First-principles data

r2SCAN+U run on rhombohedral lutetium copper oxide (LuCuO3) in R3c, no. 161 finished: largest atomic magnetic moment = 0.86 μ_B, magnetization = 0.00 T, ferromagnetic stabilization energy relative to the lowest competing magnetic order = -255.2 meV per magnetic atom
DFT-r2SCAN run on tetragonal vanadium cobalt hydride (V7Co5H10) in P4/mmm, no. 123 finished: largest atomic magnetic moment = 1.99 μ_B, magnetization = 0.69 T, unsigned degree of spin polarisation at EF = 11 %
r2SCAN+rVV10 run on HfTiSe3 in R-3 finished: largest atomic magnetic moment = 1.09 μ_B, magnetization = 0.00 T, unsigned degree of spin polarisation at EF = 0.00 %, ferromagnetic stabilization energy relative to the lowest competing magnetic order = -71 meV per magnetic atom
DFT-r2SCAN run on tetragonal calcium manganese arsenide (CaMnAs) in P4/nmm, no. 129 (remark: the magnetic order is undecided) finished: largest atomic magnetic moment = 3.97 μ_B, magnetization = 0.75 T, unsigned degree of spin polarisation at EF = 98 %
r2SCAN+U run on monoclinic sodium vanadium fluoride (NaVF5) in C2/c, no. 15 finished: largest atomic magnetic moment = 0.76 μ_B, magnetization = 0.00 T, ferromagnetic stabilization energy relative to the lowest competing magnetic order = -1 meV per magnetic atom
r2SCAN+U run on ZnSc2CrO6 in P-1 finished: largest atomic magnetic moment = 1.70 μ_B, magnetization = 0.21 T, ferromagnetic stabilization energy relative to the lowest competing magnetic order = 3 meV per magnetic atom
DFT-r2SCAN run on Li4CoFeS4 in I222 finished: largest atomic magnetic moment = 3.29 μ_B, magnetization = 0.00 T, ferromagnetic stabilization energy relative to the lowest competing magnetic order = -21.7 meV per magnetic atom
DFT-r2SCAN run on tetragonal vanadium chromium silicide (VCr3Si8) in P4/mmm, no. 123 finished: largest atomic magnetic moment = 0.40 μ_B, magnetization = 0.06 T, unsigned degree of spin polarisation at EF = 49 %, ferromagnetic stabilization energy relative to the lowest competing magnetic order = 6 meV per magnetic atom